DFT results

r²SCAN predicts that a hexagonal CoCu₃(112̄0) slab [P6̄m2] (t_film = 3.7 Å) has a surface energy σ of 1.95 J m-2.
PBEsol gives the (100) surface of MnFeSi2 [P21] (13.3 Å film) a density of electronic states g(E) within roughly 0.2 eV on either side of the Fermi level of 0.758 states/eV per atom, a near-EF spin polarization of -38.81 % and a largest local spin magnetic moment μ_spin of 2.567 μ_B.
r2SCAN+D3(BJ)-ATM gives orthorhombic LaO₃ [Cmcm] a density of electronic states g(E) within roughly 0.2 eV on either side of the Fermi level of 0.160 states/eV per atom.
r2SCAN+D3(BJ)-ATM gives a trigonal Ga₃N₂P(112̄0) slab [P3m1] (t_film = 6.8 Å) an electron affinity (EA) of 4.12 eV.
LDA gives an ultrathin sheet of monoclinic HfPtSe₃Te [Cm] (layer number N = 1) (remark: doubtful) a work function φ of 4.93 eV.
r2SCAN+D3(BJ) predicts that the neutral V(As) defect (next to 1 Ga and 3 In) in monoclinic In₆GaP₄As₃ [Cm] (42-atom cell, chemical potentials of the pure elements) (remark: doubtful: it includes the strain energy of another functional's geometry) has an E_f of 2.87 eV.
r²SCAN gives a rhombohedral AuCuSn₂(112̄0) slab [R3̄] (t_film = 11.0 Å) a mean nearest-neighbor separation of 2.624 Å, a vertical distance between the film's topmost and bottommost nuclei of 9.647 Å and a shortest interatomic distance of 2.536 Å.
r²SCAN gives the (100) surface of YbNi2P2 [I4/mmm] (9.6 Å film) a mean nearest-neighbor separation of 2.345 Å, a vertical distance between the film's topmost and bottommost nuclei of 7.855 Å and a shortest interatomic distance of 2.170 Å.
HISS gives orthorhombic ScVSb [Pnma] a density of electronic states g(E) within roughly 0.4 eV on either side of the Fermi level of 0.386 states/eV per atom.
PET-MAD-S 1.6 (machine-learned potential) gives the Sb(As) defect (6-fold site) in orthorhombic SrCaZnAs₂ [Cmc2₁] (1 of 12 replaced) a substitutional energy of 0.51 eV.
HSE06 predicts that a cubic AuSnBi(110) slab [F4̄3m] (t_film = 9.7 Å) (remark: doubtful: it includes the strain energy of another functional's geometry) has a surface energy σ of 0.43 J m-2.
r²SCAN predicts that the Ag(Au) defect (4-fold site) in orthorhombic BaAu₂GaSi [Cmme] (1 of 12 replaced) has a substitutional energy of 0.50 eV.
HSE06 predicts that an orthorhombic Ca₂ZrO₄(100) slab [Pbam] (t_film = 8.5 Å) has a computed electronic band gap of 3.53 eV.
HSE06 predicts that the Sn(As) defect in monoclinic Sc₃As₂Se [C2/m] (1 of 10 replaced) has a substitutional energy of 2.25 eV.
r2SCAN+SOC gives a rhombohedral Au₂GeSb(112̄0) slab [R3̄m] (t_film = 5.9 Å) a work function φ of 4.76 eV.
r²SCAN predicts that the neutral V(Ca) defect in tetragonal Ca₂PdZn₃Al₄ [P4̄m2] (cell size N_atoms = 30) has an avg. 1NN radial relaxation around the defect (+ outward, − inward) of -0.009 Å and a largest atomic shift in the host crystal of 0.121 Å.
AM05 gives an orthorhombic Ti₂Cu₃Al(010) slab [Cmmm] (t_film = 6.3 Å) a computed electronic band gap of 0.00 eV.
HSE06 gives a trigonal Fe₇GaAl₄(101̄0) slab [P3̄m1] (t_film = 3.5 Å) a density of electronic states g(E) within roughly 0.2 eV on either side of the Fermi level of 0.301 states/eV per atom, a near-EF spin polarization of -16.49 % and a largest local spin magnetic moment μ_spin of 3.107 μ_B.
r²SCAN predicts that trigonal ZnGeWO₆ [P3̄1c] has a formation enthalpy of -1.89 eV atom⁻¹.
TASK gives the Bi(S) defect (3-fold site) in a sheet of Sc₂S₃ (1 of 21 replaced) a total spin moment ms of the cell of 1 μ_B and a largest local spin magnetic moment μ_spin of 0.405 μ_B.
PET-OMat-S (machine-learned potential) gives orthorhombic Au₃Al₂ [Pnma] a Hill shear modulus of 27.38 GPa, an E_Hill of 75.07 GPa, a Poisson's ratio from the Hill-averaged bulk and shear moduli of 0.371, a longitudinal wave speed cL in a polycrystal of 3.364 km/s, a transverse sound velocity vt of the polycrystalline aggregate of 1.524 km/s and a Debye temperature from elastic wave velocities of 194.6 K.
r2SCAN+SOC predicts that the neutral Hᵢ defect in triclinic Sc₅Ir₃ [P1̄] (32-atom cell, Sc-rich growth conditions) (remark: doubtful: it includes the strain energy of another functional's geometry) has an E_f of -0.44 eV.
HSE06 predicts that the Fe(Pd) defect in tetragonal BaLa₂PdO₅ [P4/mbm] (1 of 4 replaced) has a computed largest gap near EF of 3.270 eV, a computed highest occupied to lowest unoccupied eigenvalue gap of 3.270 eV, a total spin moment ms of the cell of 4 μ_B and a largest local spin magnetic moment μ_spin of 3.523 μ_B.
PBEsol predicts that YPt4Ge [Pmma] has a bulk modulus of 186 GPa.